CuAl7 (Fm-3m), Ag incorporated on the Cu sublattice (Ag_{Cu}), doped with 12.5% silver by HSEsol (remark: doubtful: the k-mesh, or the interpolation on it, may be too coarse) -> density of states within about 0.4 eV of the Fermi energy 0.309 states/eV per atom
VMnIrNi (Pmmm), neutral Mn on the Ir site (Mn_{Ir}), 32-atom cell, chemical potentials of the pure elements by N12 (remark: doubtful: it includes the strain energy of another functional's geometry) -> ΔE_f 1.33 eV
YAlN2 (Pna21) by PET-OMat-S (machine-learned potential) -> Voigt–Reuss–Hill shear modulus 54.47 GPa, E_VRH 145.0 GPa, isotropic Poisson ratio (VRH) 0.331, isotropic aggregate V_P 7.091 km s⁻¹, aggregate shear-wave velocity V_S 3.562 km s⁻¹, θ_D from elastic constants 494.4 K
Lu3InO6 (R-3) by r²SCAN+D3(BJ) (remark: doubtful: it includes the strain energy of another functional's geometry) -> E_f -3.41 eV per atom
Mg2Ir3Zn6 (C2/m), (100) surface plane, d_slab = 8.6 Å by optB86b-vdW -> workfunction 4.14 eV
Be2GeSiAs4 (I-4) by OFR2 -> E_f -0.23 eV per atom
K2VBr6 (C2/m), (110) surface plane, d_slab = 11.7 Å by r2SCAN -> VBM depth below vacuum 6.29 eV
YCo4Sn6 (I-42m), (001) surface, 13.9 Å film by r²SCAN+rVV10 (remark: doubtful: it includes the strain energy of another functional's geometry) -> surface energy per unit area 1.25 J m-2
Hf3TaRh2 (P4/mmm), (110) surface, 4.6 Å film by HSE06 (remark: doubtful: it includes the strain energy of another functional's geometry) -> surface energy per unit area 1.81 J m-2
Nb2W2Mo3 (C2/m) by HSE06 (remark: doubtful: it includes the strain energy of another functional's geometry) -> E_f -0.09 eV per atom
Mg14GaSn (P-6m2), neutral Ga on the Mg site (Ga_{Mg}) (next to 12 Mg), calculated in a cell of 32 atoms by HSE06 -> density of states within about 0.4 eV of the Fermi energy 0.366 states/eV per atom
In4Al2N5As (Cm), neutral vacant In site (Va_{In}) (site 1 of 4), 36-atom cell, chemical potentials of the pure elements by r²SCAN-L (remark: doubtful: it includes the strain energy of another functional's geometry) -> ΔE_f 3.13 eV
ScPdCuSn (F-43m), (110) surface plane, d_slab = 4.5 Å by HSE06 -> density of states within about 0.2 eV of the Fermi energy 0.350 states/eV per atom
Au4InP10 (R3m), neutral P vacancy (site 3 of 4), 30-atom cell by r²SCAN-L -> density of states within about 0.4 eV of the Fermi energy 0.262 states/eV per atom
TiNi2Cu (Pmmn), (001) surface plane, d_slab = 13.1 Å by HSE06 -> computed energy band gap 0.00 eV
Y2InSn2 (P4/mbm), (100) surface, 7.7 Å film by r2SCAN -> average distance from each atom to its closest neighbor 3.016 Å, distance between the top and bottom atomic planes of the slab 6.239 Å, minimum atomic pair distance r_min 2.895 Å
ZrTi2SnSe8 (P2/m), freestanding sheet, 2L by HSE06+D3(BJ) -> computed minimum vertical band gap 0.814 eV
Sr2CoCuP2 (P-6m2), neutral Sr vacancy, 24-atom cell by r2SCAN -> avg. 1NN radial relaxation around the defect (+ outward, − inward) 0.002 Å, displacement d_max of the most displaced host atom 0.127 Å
CoPtSi (F-43m) by HSE06 (remark: doubtful: it includes the strain energy of another functional's geometry) -> E_f -0.45 eV per atom
CaAg2In5 (Immm), Cu incorporated on the Ag sublattice (Cu_{Ag}), sublattice concentration 1/6 by N12 -> density of states within about 0.4 eV of the Fermi energy 0.334 states/eV per atom
EuAl3B4O12 (R32), S incorporated on the O sublattice (S_{O}) (site 2 of 3), sublattice concentration 1/24 by SevenNet-l3i5 (machine-learned potential) -> ΔE_sub 4.68 eV
Ti3VAl2N2 (P3m1) by r2SCAN -> E_f -1.19 eV per atom
BaMnNiP2 (I-4m2) by SOGGA11 -> density of states within about 0.4 eV of the Fermi energy 0.691 states/eV per atom
V2Pt2SSe7 (Pm), neutral Se vacancy (site 6 of 7), 24-atom cell, from the pure elements by PET-OMat-S (machine-learned potential) (remark: doubtful: it includes the strain energy of another functional's geometry) -> ΔE_f 0.66 eV